First-principles data

[rev-vdW-DF2] α-cristobalite SiO2(101) with 4.9 single silanols per nm², band of the Si-O stretch of OH bonded to Si (mixed with the bend of OH bonded to Si; motion of the slab's own bonds; one mode per cell) at the reacting site before the step Hf-O-H* + Hf(NMe2)4 → Hf-O-Hf(NMe2)3* + HNMe2 (earlier: HfCl4 binds at O-H and loses Cl as HCl, then H2O replaces the grafted group's Cl with OH, releasing HCl (three times)), 1.6 nm² cell (remark: such values missed their lab check in r2SCAN+rVV10): harm. freq. = 911 cm^-1